DFT results

B2 Co1 Fe1 (#31), Al_Fe defect, 12.5% Al by PBEsol => unit-cell parameter a 3.001 Å, length of lattice vector b 5.206 Å, c lattice constant 3.930 Å, mean dopant–neighbour distance over the 7 closest atoms 2.223 Å, atomic volume change ΔΩ/Ω0 0.600 %